Simulation summary

Task: estimate the rev-vdW-DF2 result for solid Hf(C14H24N)(C7H7) (C14H24N has SMILES Cc1c(C(C)(C)C)[n-]c(C(C)(C)C)c1C, C7H7 has SMILES C1=CC=C[CH-]C=C1) (molecular crystal, space group P212121, 4 formula units per primitive cell, hypothetical packing copied from the Zr analogue).
Answer: mean bond length ⟨d(Hf–N)⟩ 2.303 Å, mean bond length ⟨d(Hf–C)⟩ 2.376 Å, closest intermolecular H···H contact 2.22 Å, closest intermolecular C···H contact 2.82 Å and closest intermolecular C···C contact 3.49 Å